Crystal, Symmetry, Case, Functional, Remark, "Energy of the true interstitial above the lowest form, where it takes a host atom's site [eV]"
tantalum nitride TaN, "P-6m2, no. 187", platinum diffusing interstitially, optB86b-vdW on r²SCAN geometries, not checked against measurements, 1.27
hafnium boride HfB2, "P6/mmm, no. 191", silver diffusing interstitially, PBEsol on r²SCAN geometries, not checked against measurements, 3.64